A neutral vacancy on the P sublattice (V_{P}) (site 2 of 2) in Al3 Ga2 P2 Sb3 (space group R3m, no. 160) (calculated in a cell of 40 atoms) was studied in r²SCAN, where its mean outward shift of the defect site's first shell of neighbours equals -0.547 Å and its largest shift of a host atom equals 2.298 Å. A neutral Co antisite on the Au site (Co_{Au}) in Au1 Co1 N1 Sr2 (space group P4/mmm, no. 123) (calculated in a cell of 30 atoms) was studied in r²SCAN (remark: doubtful), where its mean outward shift of the defect site's first shell of neighbours equals -0.006 Å and its largest shift of a host atom equals 0.071 Å. A neutral vacancy on the Ca sublattice (V_{Ca}) in Ba1 Ca1 Cu2 Si2 (space group P-3m1, no. 164) (calculated in a cell of 24 atoms) was studied in PBEsol, where its mean outward shift of the defect site's first shell of neighbours equals -0.011 Å and its largest shift of a host atom equals 0.040 Å. A neutral vacancy on the C sublattice (v_{C}) (next to 2 Nb, 3 Ta and 1 V) in C3 Nb1 Ta3 V2 (space group Cm, no. 8) (calculated in a cell of 27 atoms) was studied in r²SCAN, where its mean outward shift of the defect site's first shell of neighbours equals 0.042 Å and its largest shift of a host atom equals 0.151 Å. A neutral vacancy on the Mo sublattice (V_{Mo}) (site 1 of 2) in Co3 Mo2 Ru3 (space group P-6m2, no. 187) (calculated in a cell of 24 atoms) was studied in r²SCAN, where its mean outward shift of the defect site's first shell of neighbours equals -0.041 Å and its largest shift of a host atom equals 0.068 Å. Within r²SCAN, a neutral vacancy on the Pb sublattice (V_{Pb}) in In1 Pb1 Rh3 S2 (space group R-3m, no. 166) (calculated in a cell of 28 atoms) is found to have a mean outward shift of the defect site's first shell of neighbours of 0.128 Å and a largest shift of a host atom of 0.151 Å. A neutral vacancy on the Sb sublattice (V_{Sb}) (site 1 of 3) in As1 Sb3 Te3 (space group C2/m, no. 12) (calculated in a cell of 42 atoms) was studied in r²SCAN+D3(BJ), where its mean outward shift of the defect site's first shell of neighbours equals 0.424 Å and its largest shift of a host atom equals 0.522 Å. Within r²SCAN, a neutral Si-on-Ag antisite in BaMg2AgSi (space group I4mm) (25-atom cell) is found to have a mean outward shift of the defect site's first shell of neighbours of -0.062 Å and a largest shift of a host atom of 0.179 Å. Within r²SCAN+D3(BJ), a neutral S-on-C antisite (2-fold site) in H8CdC4N6S4 (space group P-1) (46-atom cell) is found to have a mean outward shift of the defect site's first shell of neighbours of 0.059 Å and a largest shift of a host atom of 0.214 Å. Within r²SCAN, a neutral vacancy on the Ga sublattice (V_{Ga}) (site 3 of 3) in Al1 Ga2 N3 (space group P-4m2, no. 115) (calculated in a cell of 48 atoms) is found to have a mean outward shift of the defect site's first shell of neighbours of 0.182 Å and a largest shift of a host atom of 0.182 Å. Within r²SCAN, a neutral Zr antisite on the Ti site (Zr_{Ti}) in Pt1 Si4 Ti1 Zr2 (space group Pm, no. 6) (calculated in a cell of 32 atoms) is found to have a mean outward shift of the defect site's first shell of neighbours of 0.052 Å and a largest shift of a host atom of 0.084 Å. Within r²SCAN, a neutral vacancy on the Cd sublattice (V_{Cd}) in Ti2CdC MAX phase (calculated in a cell of 32 atoms) is found to have a mean outward shift of the defect site's first shell of neighbours of 0.007 Å and a largest shift of a host atom of 0.036 Å. A neutral vacancy on the Ni sublattice (V_{Ni}) in Al3 Ni1 Pt1 Ru1 (space group P4mm, no. 99) (calculated in a cell of 24 atoms) was studied in r²SCAN, where its mean outward shift of the defect site's first shell of neighbours equals -0.018 Å and its largest shift of a host atom equals 0.064 Å. Within r²SCAN, a neutral vacancy on the O sublattice (V_{O}) (site 4 of 4) in Lu1 Nb2 O8 Y1 (space group P2, no. 3) (calculated in a cell of 24 atoms) (remark: doubtful: a label or description may not fit the structure that was computed) is found to have a mean outward shift of the defect site's first shell of neighbours of -0.156 Å. A neutral Sc antisite on the Cu site (Sc_{Cu}) in B1 Cu2 Rh4 Sc2 (space group I4/mmm, no. 139) (calculated in a cell of 36 atoms) was studied in r²SCAN, where its mean outward shift of the defect site's first shell of neighbours equals 0.161 Å and its largest shift of a host atom equals 0.161 Å. Within r²SCAN, a neutral Al antisite on the P site (Al_{P}) (site 1 of 4) in Al4 Cd1 P4 Se1 (space group R3m, no. 160) (calculated in a cell of 40 atoms) is found to have a mean outward shift of the defect site's first shell of neighbours of 0.166 Å and a largest shift of a host atom of 0.225 Å. A neutral vacancy on the Pt sublattice (V_{Pt}) in Co1 Pt1 Ti1 W1 (space group Pmmm, no. 47) (calculated in a cell of 32 atoms) was studied in r²SCAN, where its mean outward shift of the defect site's first shell of neighbours equals -0.038 Å and its largest shift of a host atom equals 0.104 Å. Within r²SCAN, a neutral vacancy on the O sublattice (v_{O}) (1-fold site) in Ba1 O8 Sc1 V2 (space group P-3m1, no. 164) (calculated in a cell of 36 atoms) is found to have a mean outward shift of the defect site's first shell of neighbours of -0.178 Å and a largest shift of a host atom of 2.393 Å. A neutral Ni antisite on the Pd site (Ni_{Pd}) (next to 2 Co, 4 Fe, 4 Ni and 2 Pd) in Co1 Fe3 Ni6 Pd2 (space group Pm, no. 6) (calculated in a cell of 24 atoms) was studied in r²SCAN, where its mean outward shift of the defect site's first shell of neighbours equals -0.046 Å and its largest shift of a host atom equals 0.068 Å. A neutral Na-on-Al antisite in NaAlSe2 (space group C2/m) (48-atom cell) was studied in r²SCAN, where its mean outward shift of the defect site's first shell of neighbours equals 0.380 Å and its largest shift of a host atom equals 1.372 Å. A neutral Se vacancy (site 5 of 6) in Mo2VSe6 (space group Cm) (27-atom cell) was studied in r²SCAN+rVV10, where its mean outward shift of the defect site's first shell of neighbours equals 0.193 Å and its largest shift of a host atom equals 0.477 Å. A neutral S-on-Pb antisite (site 4 of 4) in Pb7SnS8 (space group P4/mmm) (32-atom cell) was studied in r²SCAN (remark: doubtful: the cell's symmetry or starting geometry may have kept it from a lower structure), where its mean outward shift of the defect site's first shell of neighbours equals 0.071 Å and its largest shift of a host atom equals 0.089 Å. Within r²SCAN, a neutral vacancy on the S sublattice (V_{S}) in tavorite-type HFeSO5 (space group C2/c, no. 15) (calculated in a cell of 32 atoms) (remark: not the ground state) is found to have a mean outward shift of the defect site's first shell of neighbours of -0.786 Å and a largest shift of a host atom of 1.768 Å. Within r²SCAN, a neutral Ni antisite on the As site (Ni_{As}) (next to 3 Co and 6 Ni) in As1 Co1 Ni1 (space group P-62m, no. 189) (calculated in a cell of 27 atoms) (remark: doubtful) is found to have a mean outward shift of the defect site's first shell of neighbours of 0.005 Å and a largest shift of a host atom of 0.069 Å. A neutral Hf vacancy in Sc4Hf3ZrN8 (space group R-3m) (32-atom cell) was studied in r²SCAN, where its mean outward shift of the defect site's first shell of neighbours equals 0.128 Å and its largest shift of a host atom equals 0.131 Å. Within r²SCAN, a neutral Zn antisite on the Na site (Zn_{Na}) in post-perovskite sodium trifluorozincate (calculated in a cell of 30 atoms) is found to have a mean outward shift of the defect site's first shell of neighbours of 0.014 Å and a largest shift of a host atom of 0.097 Å. Within r²SCAN, a neutral Mg antisite on the Ca site (Mg_{Ca}) in Ca1 Mg1 Rb2 Sb2 (space group P-4m2, no. 115) (calculated in a cell of 24 atoms) is found to have a mean outward shift of the defect site's first shell of neighbours of -0.123 Å and a largest shift of a host atom of 0.123 Å. A neutral vacancy on the Mg sublattice (V_{Mg}) (next to 3 Ni and 5 Rh) in Mg4 Ni1 Rh3 (space group R-3m, no. 166) (calculated in a cell of 32 atoms) was studied in r²SCAN, where its mean outward shift of the defect site's first shell of neighbours equals -0.140 Å and its largest shift of a host atom equals 0.231 Å. Within PBEsol, a neutral F vacancy (2-fold site) in LiCaUF8 (space group I-4) (33-atom cell) is found to have a mean outward shift of the defect site's first shell of neighbours of 0.179 Å and a largest shift of a host atom of 1.110 Å. Within r²SCAN, a neutral vacancy on the Zn sublattice (V_{Zn}) (8-fold site) in Cu1 Mg5 Zn4 (space group P4/mmm, no. 123) (calculated in a cell of 40 atoms) is found to have a mean outward shift of the defect site's first shell of neighbours of -0.083 Å and a largest shift of a host atom of 0.129 Å. A neutral vacancy on the Ir sublattice (V_{Ir}) (site 3 of 3) in Ir3 Sc2 Sn2 (space group R3m, no. 160) (calculated in a cell of 28 atoms) was studied in r²SCAN, where its mean outward shift of the defect site's first shell of neighbours equals -0.012 Å and its largest shift of a host atom equals 0.081 Å. A neutral vacancy on the Ru sublattice (V_{Ru}) (site 2 of 3) in In1 Ru3 Sc4 (space group P4/mmm, no. 123) (calculated in a cell of 32 atoms) was studied in r²SCAN, where its mean outward shift of the defect site's first shell of neighbours equals 0.043 Å and its largest shift of a host atom equals 0.094 Å.